Computed values

| crystal | space group | system | theory | remark | result |
|---|---|---|---|---|---|
| hexagonal ZrPd$_{2}$Sb | P6$_{3}$/mmc | - | HSE | - | mean density of states in a window of roughly ±0.4 eV centred on E$_{F}$ 0.429 states/eV per atom |
| tetragonal ordered ZrPdAgIn$_{0.5}$Al$_{0.5}$ | P-4m2 | neutral antisite Al on the In sublattice, 32 atoms per supercell | rev-vdW-DF2 | - | mean density of states in a window of roughly ±0.4 eV centred on E$_{F}$ 0.433 states/eV per atom |
| CaCd3O4 | P4/mmm | Sb substituting for Cd (site 2 of 2), 8.33% Sb | r2SCAN+rVV10 | - | mean density of states in a window of roughly ±0.4 eV centred on E$_{F}$ 0.055 states/eV per atom |
| Ca4Cu | P-1 | neutral Ca vacancy (10-fold site), 30-atom cell | HSE | - | mean density of states in a window of roughly ±0.4 eV centred on E$_{F}$ 0.732 states/eV per atom |
| Zn3Ga2Ge3N8 | Cmm2 | In substituting for Ga (site 1 of 2), 1 in 4 | r2SCAN+SOC | - | mean density of states in a window of roughly ±0.4 eV centred on E$_{F}$ 0.055 states/eV per atom |
| monoclinic Sr$_{2}$Pt$_{4}$Si$_{3}$ | C2 | neutral antisite Pt on the Si sublattice (4-fold site), 36 atoms per supercell | r2SCAN+SOC | doubtful: the cells may differ in a second way, such as a distortion that only some of them made, so their differences needn't come from the stated change | mean density of states in a window of roughly ±0.4 eV centred on E$_{F}$ 0.426 states/eV per atom |
| monoclinic Ag$_{2}$SnSb | P2$_{1}$/m | neutral Sn monovacancy, 32 atoms per supercell | GGA-PBEsol | - | mean density of states in a window of roughly ±0.4 eV centred on E$_{F}$ 0.379 states/eV per atom |
| orthorhombic Sr$_{2}$Cu$_{3}$O$_{5}$ | Cmmm | Lu on the Sr site, 1/8 substitution | r2SCAN+SOC | - | mean density of states in a window of roughly ±0.4 eV centred on E$_{F}$ 0.250 states/eV per atom |
| Sr2AgGa3Ge4 | C222 | - | GGA-PBEsol | - | mean density of states in a window of roughly ±0.4 eV centred on E$_{F}$ 0.314 states/eV per atom |
| monoclinic WPt$_{2}$Ni$_{2}$ | C2/m | neutral Ni monovacancy, 30 atoms per supercell | HSE | - | mean density of states in a window of roughly ±0.4 eV centred on E$_{F}$ 0.502 states/eV per atom |
| monoclinic TaWS$_{3}$Se | Cm | - | optB88-vdW | - | mean density of states in a window of roughly ±0.4 eV centred on E$_{F}$ 0.497 states/eV per atom |
| monoclinic Y$_{4}$Ni$_{3}$RuGa | Cm | - | r²SCAN | - | mean density of states in a window of roughly ±0.4 eV centred on E$_{F}$ 0.704 states/eV per atom; excess enthalpy over a mechanical mixture of C2/m Y$_{4}$Ni$_{4}$Ga and C2/m Y$_{4}$Ru$_{4}$Ga -18.65 meV per atom |